{"formula": "one Zn atom on free-standing pristine monolayer 1T-TiS2", "xc": "rev-vdW-DF2 on r²SCAN+rVV10 geometries", "remark": "the same calculation in r2SCAN+rVV10 missed its lab check", "binding energy at the global-minimum site with respect to the free atom, positive if bound [eV]": 0.63, "saddle-point energy for passing through, measured from the free-atom limit [eV]": 1.50}
{"formula": "ordered Hf0.5Zr0.5O2", "sg": "Pc", "case": "Ga-vacancy pair (Ga(Hf)–Vac(O)), polar orthorhombic phase, Hf and Zr in alternate (001) planes, charge +1, on the O site with 2 Hf at 2.04 to 2.14 Å and 1 Zr at 2.17 Å, atom: Hf with 6 O at 2.05 to 2.17 Å, 2.3 Å from the defect", "xc": "HSE06 ΔSCF on r²SCAN geometries", "remark": "such values missed their lab check, which had only other elements; the frozen core may make Hf's shifts 10 to 20% too large", "ΔBE(Hf 4f) vs. defect-free bulk [eV]": 0.39}
{"formula": "the product complex of the gas-phase silylation WBr5 + SiH4 → W(SiH3)Br4 + HBr", "case": "doublet", "xc": "PBE0-D3(BJ)//ωB97X-D3(BJ)", "remark": "not checked against measurements; strong spin-orbit coupling is left out", "ΔH(298 K) relative to separated reactants [kJ mol⁻¹]": 37.0}
{"formula": "SiH adsorbed on Ru/Si-terminated CsCl-type RuSi(110)", "case": "surface cell area 0.97 nm²", "xc": "optB88-vdW//rev-vdW-DF2", "remark": "not checked against measurements; the surface itself rearranges", "adlayer formation energy per adsorbate at 6.2/nm², with gaseous SiH4 and H2 as reference states [eV]": -0.60, "adlayer formation energy per adsorbate at 10.3/nm², with gaseous SiH4 and H2 as reference states [eV]": -0.38, "adlayer formation energy per adsorbate at 12.3/nm², with gaseous SiH4 and H2 as reference states [eV]": -0.25, "adlayer formation energy per adsorbate at 14.4/nm², with gaseous SiH4 and H2 as reference states [eV]": -0.16, "adlayer formation energy per adsorbate at 16.5/nm², with gaseous SiH4 and H2 as reference states [eV]": 0.02}
{"formula": "amorphous In-Zn oxide (In:Zn = 1:1)", "case": "In atom (with a share of the trapped electrons; neighbours O at 2.15, 2.17, 2.28 and 2.40 Å; nearest metal In at 2.83 Å; 1.9 Å from the defect) at an O vacancy (charge 0; the missing O was bonded to 3 In; nearest metals In at 1.8 Å, In at 1.9 Å, In at 2.7 Å, Zn at 3.0 Å and Zn at 3.3 Å)", "xc": "LAK on r²SCAN geometries", "remark": "such values missed their lab check, which had only other elements; a learned potential made the glass", "¹¹⁵In nuclear quadrupole coupling constant (C_Q) [MHz]": -263, "η (EFG)": 0.53}
{"formula": "reaction Mo((CH3)3CN)2(N(CH3)2)2* → Mo((CH3)3CN)2(CH3NCH2)(N(CH3)2)* + H* on Mo(110) precovered with 4.6 NH per nm²", "case": "surface cell area 1.75 nm²", "xc": "harmonic transition-state theory on optB88-vdW//rev-vdW-DF2", "remark": "the same calculation in rev-vdW-DF2 missed its lab check on clean surfaces' barriers; may be too fast, as any rise to the separated fragments isn't counted", "log₁₀ of the forward rate constant k_f (s⁻¹) at 200 °C": 9.4, "log₁₀ of the forward rate constant k_f (s⁻¹) at 300 °C": 10.1, "log₁₀ of the forward rate constant k_f (s⁻¹) at 400 °C": 10.6, "common logarithm of the reaction probability per surface collision from the gas phase at 300 °C, layer blocking not included": 0.0}
{"formula": "single W adatom on the W_0.75Sn_0.25 surface alloy on W(110) (alloyed in the top layer only)", "xc": "transition-state theory on RPBE with r²SCAN+rVV10's prefactor", "remark": "not checked against measurements; the added element's arrangement is assumed", "Γ_hop per path in the easiest direction at 25 °C [s⁻¹]": 5e-25, "Γ_hop per path in the easiest direction at 100 °C [s⁻¹]": 1.2e-17, "Γ_hop per path in the easiest direction at 250 °C [s⁻¹]": 2.9e-09, "Γ_hop per path in the easiest direction at 400 °C [s⁻¹]": 0.00013}
{"formula": "one Ni adatom on pseudomorphic 2 ML Ni/Co(0001)", "xc": "transition-state theory on r²SCAN+rVV10 with RPBE's prefactor", "remark": "not checked against measurements; the added element's arrangement is assumed; only a scale, as the barrier is under 3 kT", "Γ_hop per path in the easiest direction at 250 °C [s⁻¹]": 2.2e+11, "Γ_hop per path in the easiest direction at 400 °C [s⁻¹]": 3.7e+11}
{"formula": "orthorhombic antipolar ZrO2 (space group No. 61, Pbca) containing silicon on 6.25% of its cation sites", "case": "epitaxially strained to the (111) plane of the polar phase at -2% biaxial strain, in its own lowest-energy orientation, single Zr30Si2O64 SQS", "xc": "r²SCAN+rVV10", "remark": "not checked against measurements; the polar phase is strongly distorted", "energy difference from the polar Pca2_1 film, E − E_film(Pca2_1) [meV per formula unit]": 1.5}
{"formula": "TaNiB2", "sg": "Pnma", "case": "r²SCAN geometry, b < a < c setting", "xc": "HSE", "⟨v_F⟩ [×10⁵ m/s]": 5.30}
{"formula": "bare GaAs (110) substrate", "case": "surface As atom (bonded to Ga, and to 2 O of the adsorbate; 1.4 Å above the adsorbate-free surface's top heavy atom) beside reacted O3 (split into O2 (on As and Ga) and O (on Ga)), surface coverage 0.74 nm⁻²", "xc": "HSE06 ΔSCF on r²SCAN+rVV10 geometries", "remark": "its lab check passed, but had no case like this; its calibration, in a metal, may not carry over; other products may be lower; less sure, as electrons probably drifted into a level that the hole pulls down", "As 3d5/2 XPS peak position on a binding-energy scale zeroed at the adsorbate-free surface's vacuum level and calibrated with one measured line [eV]": 47.84}
{"formula": "Zn-doped wurtzite AlN with 12.5% cation substitution and compensating N vacancies on 4.17% of N sites", "case": "stress-free, Al42Zn6N46 SQS supercell, one configuration", "xc": "r²SCAN+rVV10", "density (ρ) [g/cm3]": 3.526, "ω_eff,⊥ of the polar phonons (⊥ c) [cm⁻¹]": 654, "effective frequency of polar phonons polarized along c [cm⁻¹]": 587}